formula  case  theory  remark  result
amorphous multicomponent oxide with In, Ga and Zn cations in a mole ratio of 1:3:6  Zn atom (bonded to 3 O and 1 H; to 4 O without the defect; 1.67 Å from the defect) at an O vacancy holding two H (charge 0; as two H on metals; the missing O was bonded to 4 Zn; nearest metals Zn at 1.8 Å, Zn at 2.1 Å, Zn at 2.4 Å, Zn at 2.8 Å and Ga at 3.4 Å)  r2SCAN meta-GGA  not checked against measurements; a learned potential made the glass; with the core hole its sign may differ  Zn 1s BE shift (initial state only) vs. mean Zn BE of the defect-free film 0.42 eV; initial-state zinc 1s core-electron binding energy minus that of the same atom without the defect 0.70 eV
an extra Sc atom in organosilicate glass (SiCOH) with two methyl groups to three Si  charge 0, mean over cells' lowest sites  DD-PBE0 on r2SCAN geometries  not checked against measurements; the glass is a bond-switching model  solution energy relative to an isolated Sc atom -2.17 eV
an O vacancy holding one H in amorphous In-Sn oxide (In:Sn = 1:1)  mean over sites  r2SCAN + transition-state theory  a learned potential made the glass; not checked against measurements  log10 hopping rate [s⁻¹], metal-bound H to OH, lowest-E_a hop, charge state +1, 100 °C 3.4; log10 hopping rate [s⁻¹], metal-bound H to OH, lowest-E_a hop, charge state +1, 250 °C 6.2; log10 hopping rate [s⁻¹], metal-bound H to OH, lowest-E_a hop, charge state +1, 400 °C 7.8
La_Si in the vicinity of the Si4O5N2/Si(001) interface  interface 2, depth 1.5 Å into a-Si4O5N2, CN(N) = 1, CN(O) = 3  TASK  one site in one model; shallow levels aren't counted  stable charge state q for E_F = E_V (Si) 0.00 e; charge state of lowest formation energy at the Si conduction band minimum -1 e